{"formula": "PtAu2O5", "sg": "P-1", "xc": "r2SCAN+rVV10", "calculated band gap [eV]": 0.69}
{"formula": "Li3WO4(OH)", "sg": "P1", "xc": "r²SCAN", "formation energy from the elements [eV atom⁻¹]": -2.19}
{"formula": "ScAlSiO5", "sg": "P21/c", "xc": "r2SCAN+rVV10", "atomic volume [Å³ per atom]": 11.2}
{"formula": "RbFeSiO4", "sg": "P312", "xc": "r²SCAN", "formation energy from the elements [eV atom⁻¹]": -2.38}